{"formula": "lanthanum holmium copper oxide (La8HoCu7O24)", "sg": "Pm-3m, no. 221", "xc": "r2SCAN+U", "volume per atom [Å³ per atom]": 12}
{"formula": "CrOF", "sg": "Pmn21, no. 31", "xc": "r2SCAN+U+rVV10", "magnetization M [μB/atom]": 0.0}